First-principles data

formula & space group & method & result \\
\hline
titanium tin oxide (TiSn$_9$O$_{20}$) & C2/m & DFT-r2SCAN & elastic constant (C46) 26.3 GPa \\
FeThPN & P4/nmm & DFT-r2SCAN & states at Fermi level with spin-orbit coupling 0.04 per eV per atom \\